Formula; Space group; Functional; Result; experimental value
niobium boride Nb5B6; Cmmm, no. 65; r2SCAN; "mean linear thermal expansivity at 100 K 1.7 ppm/K; mean linear thermal expansivity at 200 K 3.9 ppm/K; mean linear thermal expansivity at 300 K 5.2 ppm/K; mean linear thermal expansivity at 400 K 6.0 ppm/K; mean linear thermal expansivity at 500 K 6.4 ppm/K; mean linear thermal expansivity at 700 K 6.8 ppm/K"; -
magnesium vanadium oxide MgV2O4; I41/a, no. 88; r²SCAN+U; "mean linear thermal expansivity at 1000 K 7.4 ppm/K; mean linear thermal expansivity at 1300 K 7.5 ppm/K"; -
Ti2InN MAX phase; -; r2SCAN; "mean linear thermal expansivity at 1000 K 11.1 ppm/K; mean linear thermal expansivity at 1300 K 11.4 ppm/K"; -
zincblende GaN; -; r2SCAN; "mean linear thermal expansivity at 1000 K 5.9 ppm/K; mean linear thermal expansivity at 1300 K 6.1 ppm/K"; -
scandium tin carbide Sc3SnC; Pm-3m, no. 221; r2SCAN; "mean linear thermal expansivity at 1000 K 9.9 ppm/K; mean linear thermal expansivity at 1300 K 10.0 ppm/K"; -
ordered InAs0.25P0.75; P-43m, no. 215; r²SCAN+rVV10; "mean linear thermal expansivity at 100 K 1.3 ppm/K; mean linear thermal expansivity at 200 K 3.8 ppm/K; mean linear thermal expansivity at 300 K 4.6 ppm/K; mean linear thermal expansivity at 400 K 5.0 ppm/K; mean linear thermal expansivity at 500 K 5.2 ppm/K; mean linear thermal expansivity at 700 K 5.3 ppm/K"; -
Heusler Ni2ZrIn; Fm-3m, no. 225; r2SCAN; "mean linear thermal expansivity at 100 K 9.2 ppm/K; mean linear thermal expansivity at 200 K 11.8 ppm/K; mean linear thermal expansivity at 300 K 12.5 ppm/K; mean linear thermal expansivity at 400 K 12.7 ppm/K; mean linear thermal expansivity at 500 K 12.9 ppm/K; mean linear thermal expansivity at 700 K 13.0 ppm/K"; -
ZrMnP; Pnma; r2SCAN; "mean linear thermal expansivity at 1000 K 12.9 ppm/K; mean linear thermal expansivity at 1300 K 13.3 ppm/K"; -
NbNiB2; Pnma; r2SCAN; "mean linear thermal expansivity at 1000 K 8.7 ppm/K; mean linear thermal expansivity at 1300 K 8.8 ppm/K"; -
calcium oxide CaO; -; r2SCAN; "mean linear thermal expansivity at 100 K 4.4 ppm/K; mean linear thermal expansivity at 200 K 9.6 ppm/K; mean linear thermal expansivity at 300 K 11.6 ppm/K; mean linear thermal expansivity at 400 K 12.4 ppm/K; mean linear thermal expansivity at 500 K 12.8 ppm/K; mean linear thermal expansivity at 700 K 13.2 ppm/K"; linear thermal expansion coefficient = 13 10⁻⁶/K (ceramic, 293 to 1273 K)
ordered Zr0.5Ti0.5N; R-3m, no. 166; r2SCAN; "mean linear thermal expansivity at 1000 K 9.4 ppm/K; mean linear thermal expansivity at 1300 K 9.5 ppm/K"; -
delafossite AgAlO2; R-3m, no. 166; r2SCAN; "mean linear thermal expansivity at 1000 K 9.5 ppm/K; mean linear thermal expansivity at 1300 K 9.7 ppm/K"; -
B2 FeCo; Pm-3m; r2SCAN; "mean linear thermal expansivity at 100 K 3.7 ppm/K; mean linear thermal expansivity at 200 K 7.0 ppm/K; mean linear thermal expansivity at 300 K 8.0 ppm/K; mean linear thermal expansivity at 400 K 8.4 ppm/K; mean linear thermal expansivity at 500 K 8.5 ppm/K; mean linear thermal expansivity at 700 K 8.6 ppm/K"; -
Gd2SiO5; P21/c; r2SCAN; "mean linear thermal expansivity at 1000 K 9.9 ppm/K; mean linear thermal expansivity at 1300 K 10.0 ppm/K"; -
yttrium palladium silicide YPd2Si2; I4/mmm, no. 139; r2SCAN; "mean linear thermal expansivity at 100 K 6.6 ppm/K; mean linear thermal expansivity at 200 K 9.6 ppm/K; mean linear thermal expansivity at 300 K 10.6 ppm/K; mean linear thermal expansivity at 400 K 11.0 ppm/K; mean linear thermal expansivity at 500 K 11.2 ppm/K; mean linear thermal expansivity at 700 K 11.4 ppm/K"; -
MgZnSn2As4; I-4; r²SCAN+rVV10; "mean linear thermal expansivity at 1000 K 5.8 ppm/K; mean linear thermal expansivity at 1300 K 5.9 ppm/K"; -